Simulation summary

Si-doped SnO₂ (P42/mnm, 2.08% of Sn sites substituted, 5.7×10²⁰ cm⁻³), periodically repeated neutral dopants, lattice constants fixed at the undoped r2SCAN values, no SOC by r2SCAN (remark: not checked against measurements) => doping-induced shift of the lowest sublevel of the split valence band edge -0.154 eV, Bloch spectral weight of the lowest level of the split VBM 18 %, shift of the second-lowest VBM sublevel (doped − undoped) 0.093 eV, SW of the 2nd-lowest VBM sublevel 80 %
F-43m 3C-SiC with Ga impurities filling 3.7% of the C sites (N_Ga = 1.8×10²¹ cm⁻³), periodically repeated neutral dopants, lattice constants fixed at the undoped r2SCAN values, no SOC by HSE06 on r2SCAN geometries (remark: not checked against measurements; the valence band edge is ill-defined) => ΔE on doping, lowest split VBM level (majority spin) -0.264 eV, weight of the valence band maximum (VBM) state in its lowest split level, majority spin 74 %, shift due to doping of the second-lowest majority-spin level arising from the splitting of the valence band maximum (VBM) 1.455 eV, majority-spin spectral weight of the second-lowest level of the split valence band edge 21 %